Calculated properties

crystal & case & method & remark & result \\
\hline
gas-phase reaction cyclo[C(CH3)CH2CH2CH2CH] → cyclo[C(CH3)CHCH2CHCH] + H2 & - & ωB97M-V//PBE0-D3(BJ) & not checked against measurements & reaction enthalpy at 298 K 106.2 kJ/mol \\
gas-phase reaction Si(CH3)3(NHSi(CH3)3) + SiH(OSiH3)3 → Si(CH3)3(Si(OSiH3)3) + Si(CH3)3(NH2) & second reactant: a molecular model of a hydride; surface modeled: silica & PBE0-D3(BJ)//ωB97X-D3(BJ) & not checked against measurements & reaction enthalpy at 298 K 70.8 kJ/mol \\
gas-phase reaction La(NMe2)3 + H2O → La(NMe2)2(OH) + HNMe2 & - & r2SCAN-D4//PBE0-D3(BJ) & not checked against measurements & reaction enthalpy at 298 K -70.4 kJ/mol \\
gas-phase reaction Hf(MeCp)2Me(OMe) + H2O → Hf(MeCp)Me(OH)(OMe) + MeCpH & - & PBE0-D3(BJ) & not checked against measurements & reaction enthalpy at 298 K 10.5 kJ/mol; reaction entropy at 298 K and 1 bar 65 J/(mol K) \\
gas-phase reaction SnMe3(NEtMe) → SnMe3(NHMe) + C2H4 & - & ωB97M(2)//PBE0-D3(BJ) & not checked against measurements & reaction enthalpy at 298 K 81.6 kJ/mol \\
gas-phase reaction in which H$_2$O adds oxidatively to the acetylacetonato complex Rh(acac)(CO) to produce RhH(acac)(OH)(CO) & acac: acetylacetonate & PW6B95-D3(BJ)//ωB97X-D3(BJ) & the same calculation in ωB97M-V missed its lab check on transition metals' reaction enthalpies & reaction enthalpy at 298 K -18.2 kJ/mol \\
gas-phase reaction SiMe3(NMe2) + NH3 → SiMe2(NH2)(NMe2) + CH4 & - & ωB97M(2)//PBE0-D3(BJ) & - & reaction enthalpy at 298 K -66.6 kJ/mol \\
gas-phase reaction SiH2Cl2 + HF → SiHFCl2 + H2 & - & ωB97M-V//PBE0-D3(BJ) in PySCF & - & reaction enthalpy at 298 K -131.4 kJ/mol \\
gas-phase reaction TaF3 → TaF2 + F & - & ωB97M-V//PBE0-D3(BJ) & a ground state's spin is unsure & reaction enthalpy at 298 K 636.5 kJ/mol \\
the gas-phase reaction Bi(NEtMe)3 + H2O → Bi(NEtMe)2(OH) + HNEtMe & - & PBE0-D3(BJ) & not checked against measurements & reaction enthalpy at 298 K -23.1 kJ/mol; reaction entropy at 298 K and 1 bar 43 J/(mol K) \\
gas-phase reaction Al(CH3CH(CH2)CH3)2(MeCp) → Al(CH3CH(CH2)CH3)2 + MeCp & - & RPBE//PBE0-D3(BJ) & not checked against measurements & reaction enthalpy at 298 K 255.2 kJ/mol \\
gas-phase reaction SiH(NMe2)3 + HF → SiHF(NMe2)2 + HNMe2 & - & PBE0-D3(BJ) & not checked against measurements & reaction enthalpy at 298 K -84.0 kJ/mol; reaction entropy at 298 K and 1 bar 38 J/(mol K) \\